Simulation summary

Calculations on EuRuB4 (Pbam) with DFT (r2SCAN) yield an electrons per atom (filled shells, B 2p) of 2.4 and a band centre from the Fermi level (filled shells, B 2p) of -4.13 eV.

With hybrid DFT (HSE06), we obtain for Ag₂ZrBr₆ (No. 148) a theoretical band gap of 2.94 eV.

With DFT (r2SCAN), we obtain for Lu₃BiSn₄O₁₄ (No. 166) a volume of 12.7 Å³ per atom.

Calculations on LaS (No. 194) with r2SCAN+rVV10 yield an interband ε2 (3 eV) of 2.4 and an interband ε2 (5 eV) of 5.9.